With DFT (PBEsol), we obtain for the Pb_Sb defect in half-Heusler LuPtSb in F-43m, #216 (substitution level 1/8) an energy of substitution of 1.02 eV.
With r2SCAN+rVV10, we obtain for the P_O defect (next to 3 Sn) in Mn2Sn3O8 in C2/m, #12 (substitution level 1/16) (remark: doubtful: it includes the strain energy of another functional's geometry) an energy of substitution of 4.62 eV.
Calculations on the Ge_Ga defect in ScIrGa in Pnma, #62 (substitution level 1/8) with DFT (PBEsol) yield an energy of substitution of -0.19 eV.
With DFT (PBEsol), we obtain for In substituting for W in tetragonal WO3 in P4/ncc (1 in 8) an energy of substitution of 9.06 eV.
With MS-PBEl, we obtain for the Bi_Sc defect in Sc2Zr3N4 in P-3m1, #164 (substitution level 1/8) (remark: doubtful: it includes the strain energy of another functional's geometry) an energy of substitution of 7.45 eV.
Calculations on K substituting for Sr in SrZn5 in P6/mmm (1 in 6) with SOGGA (remark: doubtful: it includes the strain energy of another functional's geometry) yield an energy of substitution of 1.75 eV.
Calculations on the Ge_Co defect in CuCoGaO4 in Imma, #74 (substitution level 1/4) with WC (remark: not the ground state; doubtful: it includes the strain energy of another functional's geometry) yield an energy of substitution of -1.74 eV.
With DFT (PBEsol), we obtain for the Ti_Cu defect in copper aluminum ditelluride (CuAlTe2) in I-42d, #122 (substitution level 1/8) an energy of substitution of 1.45 eV.